DFT results

r2SCAN predicts that Os_Ti in rutile (titania) (charge +4) (remark: such values missed their lab check, which had only other elements) has an initial-state Ti 2p binding-energy shift from the perfect crystal (mean over 2 atoms 3.1 Å from the defect's centre) of 0.01 eV and an initial-state Ti 2p binding-energy shift from the perfect crystal (one atom 3.7 Å from the defect's centre) of -0.16 eV.